Computed values

HfW2Mo3N6 (space group P-3m1), at 8 GPa / GGA-PBEsol / ΔV/V -2.075 %
ordered GaSe<sub>0.5</sub>S<sub>0.5</sub> (space group P-6m2) / r2SCAN+rVV10 / volume per atom 23 Å³ per atom